Q: What does PBEsol on HSE06 geometries give for Au<sub>Si</sub> in alpha-quartz silicon dioxide in P3<sub>2</sub>21, No. 154 (charge 0, spin 1/2, about C1 symmetry, nucleus: O with 1 Si at 1.65 Å and 1 Au at 1.88 Å, with the most spin) (remark: the sign means little, as η is near 1)?
A: The ¹⁷O quadrupole coupling constant is -7.18 MHz.

Q: What does DFT-HSE06 give for Si<sub>Hf</sub> in o-hafnium dioxide in Pca2<sub>1</sub>, No. 29 (charge -1, spin 1/2, about C1 symmetry, nucleus: O with 1 Si at 1.70 Å and 2 Hf at 2.09 to 2.24 Å, 1.7 Å from the atom with the most spin) (remark: the electron may be partly the host's own; the sign means little, as η is near 1)?
A: The ¹⁷O quadrupole coupling constant is -3.52 MHz and the EFG asymmetry parameter η is 0.94.